First-principles data

According to SevenNet-0+D3(BJ) (machine-learned potential), an ultrathin sheet of HfSnS2Se2 [Pm, No. 6] (N = 2 layers) has a cleaving energy of 0.35 J/m². At the SevenNet-l3i5+D3(BJ) (machine-learned potential) level, an ultrathin sheet of CdI2-type SnSe2 (1L) shows a cleaving energy of 0.34 J/m².